We ran GGA-PBEsol on Al6PAs4Sb (#25) and found that its bulk modulus is 71 GPa.
We ran HSE06 on SnMg4Ca4Ge3 (#107) and found that its bulk modulus is 46 GPa.
When SnBaTe2 (#123) is calculated with GGA-PBEsol, the bulk modulus is 37 GPa.
When Zn2MgBeTe4 (#111) is calculated with GGA-PBEsol, the bulk modulus is 48 GPa.
We ran GGA-PBEsol on PdCoMn4Ti6 (#139) and found that its bulk modulus is 195 GPa.
When Tl3In2P3S3 (Pmm2) is calculated with PET-OMat-S (machine-learned potential), the bulk modulus is 29 GPa.
When Al3InN2As2 (#156) is calculated with HSE06, the bulk modulus is 104 GPa.
When SnGe5Pb2 (R3m) is calculated with PET-MAD-S 1.6 (machine-learned potential), the bulk modulus is 42 GPa.
We ran MACE-MPA-0 (machine-learned potential) on K3BAsP (#9) and found that its bulk modulus is 19 GPa.
When FeTa5 (#123) is calculated with GGA-PBEsol, the bulk modulus is 216 GPa.
We ran GGA-PBEsol on LaAg3In2 (Cmmm) and found that its bulk modulus is 83 GPa.
We ran MACE-MPA-0 (machine-learned potential) on Pb2Hg3Cs2S8 (#2) and found that its bulk modulus is 14 GPa.